We ran r2SCAN+rVV10 on In3GaBr6 (Cmc21) and found that its average volume of indium atoms by Bader partitioning is 32.1 Å3, its average volume of gallium atoms by Bader partitioning is 12.7 Å3 and its average volume of bromine atoms by Bader partitioning is 39.1 Å3.